Calculated properties

## D1a Cu4Ti
EAM (force field) results
lowest optical phonon frequency at Γ (imaginary shown as negative): 137.3 1/cm

## In5Pd4Fe [P4/mmm, tetragonal]
SevenNet-l3i5 (machine-learned potential) results
B_0: 113 GPa